DFT results

Cu₂SrBaO₈ [P1, No. 1] was studied in DFT-HSE06, where its BaCuO₄–SrCuO₄ mixing energy (P1̄ endmembers as reference) equals 5.858 meV/atom.